Formula; Space group; System; Functional; ΔE_sub [eV]
InAl9Sb10; P1; Ti substituting for Al (site 9 of 9), 1 in 18; MACE-MPA-0 (machine-learned potential); 1.08
N3 Nb2 Ti1; P-6m2; P dopant on a N site (P_N) (next to 6 Nb), 1 in 12; DFT-HSE06; 3.08